Calculated properties

## CsLi₂(SH)₃ in P2₁/m, No. 11
r²SCAN results
average Bader volume per Cs atom: 39.5 Å^3
average Bader volume per Li atom: 3.7 Å^3
average Bader volume per H atom: 6.9 Å^3
average Bader volume per S atom: 36.3 Å^3

## Pd₆Cu₃Ag₂ in R3̄m, No. 166
r²SCAN results
optical absorption per unit volume of a small spherical particle in water between 400 and 700 nm: 20 μm²/μm³
optical absorption per unit volume of a small spherical particle in water between 700 and 1350 nm: 4.5 μm²/μm³

## CdZn(SeCN)₄ in I4̄, No. 82
r2SCAN shifted to the HSE06 gap results
refractive index in the long-wavelength limit: 1.94
electronic dielectric constant: 3.78
index of refraction at 589 nm: 2.01
Δn (long-wavelength limit): 0.088
birefringence at a wavelength of 589 nm: 0.105
Abbe number Vd: 19

## BaIrO₃ in Cmcm, No. 63
r²SCAN results
largest sphere-integrated spin magnetic moment: 0.37 μ_B
altermagnetic stabilisation energy, min E_other − min EAM: -14 meV per magnetic atom

## Fr₂Rb₂CuO₂ in C2/m, No. 12
r2SCAN+rVV10 results
minimum Cu–O interatomic distance: 1.80 Å
minimum Rb–O interatomic distance: 2.77 Å
minimum Fr–O interatomic distance: 2.97 Å

## PbSF in Cmce, No. 64
r2SCAN+rVV10 results
formation energy: -1.48 eV/atom

## Sr4NiRh3O12 in Im-3m
r2SCAN+U results
electric field gradient Vzz at Sr: -1.20 ×10²¹ V/m²
Sr-site field-gradient asymmetry parameter: 0.00
magnitude of CQ(Sr): 8.87 MHz
highest NQR transition frequency for Sr: 1.48 MHz
electric field gradient Vzz at Ni: 0.00 ×10²¹ V/m²
electric field gradient Vzz at Rh: 0.97 ×10²¹ V/m²

## TlSb3S5 in P21/c
HSE results
calculated energy band gap: 2.12 eV

## LaAmN₂ in R3̄m, No. 166
r²SCAN results
lanthanum site moment: 0.06 μ_B
americium site moment: 5.54 μ_B
nitrogen site moment: -0.25 μ_B

## Ti₂Co₂Ni₂GaAl in P4̄m2, No. 115
r²SCAN results
magnetization M: 0.50 μB/atom

## C₁₁H₁₆Cl₃N₃OV in P2₁, No. 4
HSE results
calculated energy band gap: 4.14 eV

## K₂SnTe₃O₁₂ in R3̄m, No. 166
r²SCAN results
splitting of the top two valence bands: 0.00 eV

## CaSn(PO₄)₂ in P3̄, No. 147
r²SCAN results
shear modulus G: 28.1 GPa
Young modulus: 72.9 GPa
Poisson's ratio: 0.30
density: 3.96 g/cm3
incompressibility K: 59.4 GPa
AU: 0.31

## CsCo₂P₂ in I4/mmm, No. 139
r²SCAN results
reflectivity at 450 nm: 31 %
reflectivity at 550 nm: 45 %
reflectivity at 633 nm: 46 %
reflectivity at 650 nm: 45 %

## Ba₁₁Cd₆Sb₁₂ in C2/m, No. 12
r2SCAN+rVV10 results
minimum Cd–Sb interatomic distance: 2.82 Å
nearest-neighbour spacing d(Sb–Sb): 2.82 Å
minimum Ba–Sb interatomic distance: 3.40 Å

## KPH4 in Cmcm
r²SCAN results
electron band mass: 0.75 m₀

## RbK2MgCl5 in Immm
r2SCAN+rVV10 results
average Rb Bader charge: 0.88 e
average K Bader charge: 0.86 e
average Mg Bader charge: 1.74 e
average Cl Bader charge: -0.87 e

## YPdTeO₆ in P3̄1c, No. 163
r²SCAN results
magnitude of CQ(O): 7.91 MHz
highest NQR transition frequency for O: 2.27 MHz

## La₄Ag₃In in R3̄m, No. 166
r²SCAN results
imaginary part of the interband dielectric function at 0.5 eV: 75
imaginary part of the interband dielectric function at 0.75 eV: 37
imaginary part of the interband dielectric function at 1 eV: 28
imaginary part of the interband dielectric function at 1.25 eV: 24
imaginary part of the interband dielectric function at 1.5 eV: 19
imaginary part of the interband dielectric function at 2 eV: 15

## Pd₄Ag in Immm, No. 71
r²SCAN results
magnetization M: 0.23 μB/atom

## LaY3Mn4Si4 in P4mm
r²SCAN results
single-crystal elastic constant C11: 159 GPa
single-crystal elastic constant C12: 34.7 GPa
single-crystal elastic constant C13: 50.2 GPa
single-crystal elastic constant C33: 124 GPa
single-crystal elastic constant C44: 61.2 GPa
single-crystal elastic constant C66: 73.6 GPa

## Cu3AuSn in P213
r²SCAN results
nearest-neighbour spacing d(Cu–Cu): 2.50 Å
minimum Cu–Sn interatomic distance: 2.66 Å
minimum Cu–Au interatomic distance: 2.74 Å

## Cu3Ag in P4/nmm
r²SCAN results
shear modulus G: 27.9 GPa
Young modulus: 78.6 GPa
Poisson's ratio: 0.41
density: 9.58 g/cm3
incompressibility K: 140 GPa
AU: 26

## Ca₄SbNTe in Cmcm, No. 63
r2SCAN+rVV10 results
formation energy: -1.48 eV/atom

## WTeO₆ in R3̄, No. 148
r²SCAN results
minimum Te–O interatomic distance: 1.90 Å
minimum W–O interatomic distance: 1.90 Å

## Ag₃Au₄Al₂ in C2/m, No. 12
r²SCAN results
resistivity–mean free path product along the worst axis: 17.3 ×10⁻¹⁶ Ω m²

## MgIr₂Al₂ in P4/mbm, No. 127, 193Ir Mössbauer resonance
r²SCAN results
δ(Ir) relative to metallic Ir: 0.17 mm/s

## Cu5As in P-62m
r²SCAN results
optical absorption per unit volume of a small spherical particle in water between 400 and 700 nm: 16 μm²/μm³
optical absorption per unit volume of a small spherical particle in water between 700 and 1350 nm: 4.4 μm²/μm³

## Rb₃LaPu₂Se₆ in C2/m, No. 12
r2SCAN+rVV10 shifted to the HSE06 gap results
refractive index in the long-wavelength limit: 2.18
electronic dielectric constant: 4.75
index of refraction at 589 nm: 2.30
Δn (long-wavelength limit): 0.173
birefringence at a wavelength of 589 nm: 0.252
E_onset (direct absorption, α = 1/μm): 2.53 eV

## Rb₂AuVS₄ in Fddd, No. 70
r2SCAN+rVV10 results
average volume per atom: 27.0 A^3/atom

## MnOSe in Pnma, No. 62
r2SCAN+rVV10 results
effective hole mass for density of states calculations: 3.2 m₀
effective density of states for holes at T = 300 K: 1.5e+20 per cm³
energy separation to the next valence band of the same spin: 0.01 eV

## SrZn2Al6 in P4/mmm
r²SCAN results
magnitude of CQ(Zn): 7.95 MHz
highest NQR transition frequency for Zn: 2.38 MHz